DFT results

Task: estimate the DFT-PBEsol result for TiRuNiSi$_{3}$ (Pm).
Answer: mean atomic volume 12.9 Å3/atom

Task: estimate the GAM result for IrRu$_{8}$ (I4/mmm).
Answer: mean atomic volume 13.8 Å3/atom

Q: What does DFT-PBEsol give for LaCe$_{2}$Sn$_{3}$Bi$_{6}$ (C2/m) (+2% strain applied along the [010] axis)?
A: The mean atomic volume is 28.2 Å3/atom.

Task: estimate the PET-OMAD-S (machine-learned potential) result for ordered Sn$_{0.5}$Si$_{0.5}$As (I-42d).
Answer: mean atomic volume 23.9 Å3/atom